DFT results

Q: What does HSE06 on r2SCAN geometries give for a Zn atom (bonded to 4 O at 1.91 to 2.08 Å) in amorphous oxide with a metal composition of In:Ga:Zn = 2:1:3 (quenched sample no. 6, free of defects) (remark: such values missed their lab check; a learned potential made the glass)?
A: The C_Q(⁶⁷Zn) is -13.1 MHz.

Q: What does r²SCAN give for a Zn atom (neighbours O at 1.92, 1.93 and 1.98 Å; H at 1.75 Å; nearest metal Ga at 2.96 Å; 1.75 Å from the defect) at an O vacancy holding two H (charge 0; as two H on metals; the missing O was bonded to 4 In; nearest metals In at 2.1 Å, In at 2.2 Å, In at 2.4 Å, In at 2.6 Å and In at 3.8 Å) in amorphous In-Ga-Zn oxide (In:Ga:Zn = 3:1:1) (remark: such values missed their lab check; a learned potential made the glass; the structure isn't a minimum in HSE06)?
A: The C_Q(⁶⁷Zn) is 21.6 MHz and the η_Q is 0.70.

Q: What does HSE06 on r2SCAN geometries give for a Zn atom (bonded to 4 O; 2.51 Å from the defect) at interstitial H (charge +1; as a hydroxyl; nearest metals Zn at 2.3 Å, Zn at 2.5 Å, Zn at 2.5 Å, Zn at 2.6 Å and Zn at 2.7 Å) in amorphous Ga-Zn oxide (Ga:Zn = 1:5) (remark: such values missed their lab check; a learned potential made the glass)?
A: The C_Q(⁶⁷Zn) is 11.7 MHz.

Task: estimate the HSE06 on r2SCAN geometries result for a Zn atom (bonded to 4 O at 1.88 to 2.14 Å) in a-Ga-Zn-O (cation ratio Ga:Zn = 2:1) (quenched sample no. 4, free of defects) (remark: such values missed their lab check; a learned potential made the glass).
Answer: C_Q(⁶⁷Zn) 30.2 MHz